Calculated properties

At the r²SCAN on r²SCAN+rVV10 geometries level, intact adsorbed AlMe2(OiPr) on bare cubic TaN(100), distorted (coverage 0.65 per nm²) (remark: the thin slab distorts; the surface is metastable, as it has a lower form) shows a work function with the adsorbate of 3.04 eV.